At the LDA level, In₄SnTe₄ (Pa3̄, no. 205) (remark: without LO-TO splitting) shows a maximum zone-center phonon frequency (no LO-TO splitting) of 193 cm^-1.
According to PET-OMAD-S (machine-learned potential), La₂Li₃AlSn₄ (P4̄m2, no. 115) (remark: without LO-TO splitting) has a maximum zone-center phonon frequency (no LO-TO splitting) of 475 cm^-1.
At the PET-OMAD-S (machine-learned potential) level, Ti6CdSn (Pmm2) (remark: without LO-TO splitting) shows a maximum zone-center phonon frequency (no LO-TO splitting) of 265 cm^-1.
At the MACE-MPA-0 (machine-learned potential) level, Ca4Cu4TeSSe4 (P-1) (remark: without LO-TO splitting) shows a maximum zone-center phonon frequency (no LO-TO splitting) of 273 cm^-1.
According to MACE-MPA-0 (machine-learned potential), Sc4O (Cmce) (remark: without LO-TO splitting) has a maximum zone-center phonon frequency (no LO-TO splitting) of 382 cm^-1.
At the SevenNet-l3i5 (machine-learned potential) level, CdAlF5 (Immm) (remark: without LO-TO splitting) shows a maximum zone-center phonon frequency (no LO-TO splitting) of 627 cm^-1.
According to MACE-MPA-0 (machine-learned potential), Hf2Nb3CrN6 (P3m1) (remark: without LO-TO splitting) has a maximum zone-center phonon frequency (no LO-TO splitting) of 487 cm^-1.
According to PET-OMat-S (machine-learned potential), HfTa₃Mo₄ (P4/mmm, no. 123) (remark: without LO-TO splitting) has a maximum zone-center phonon frequency (no LO-TO splitting) of 216 cm^-1.